Calculated properties

formula; space group; theory; remark; result
La3MnAl3Si2; P-62m, no. 189; r²SCAN; -; "electrons per atom (filled shells, La 5d) 2.3; band centre from the Fermi level (filled shells, La 5d) -2.34 eV; electrons per atom (filled shells, La 4f) 0.2; band centre from the Fermi level (filled shells, La 4f) -1.70 eV; electrons per atom (filled shells, Mn 3d) 5.6; band centre from the Fermi level (filled shells, Mn 3d) -3.05 eV"
YScPdCu; F-43m, no. 216; r²SCAN; -; "wavelength (dip in reflectance) 410 nm; reflectance (dip in reflectance) 20 %"
MnIr3Al2; P-3m1, no. 164; r²SCAN; metallic, and in good metals electrons carry most of the heat; "bulk over shear modulus 1.85; longitudinal sound speed 5.46 km/s; transverse sound speed 3.06 km/s; mean sound speed 3.40 km/s; Debye temperature 424 K; minimum lattice thermal conductivity 1.1 W/(m K)"
CsKHg2SbAs; P3m1, no. 156; HSE06; -; computed band gap with spin-orbit coupling 0.00 eV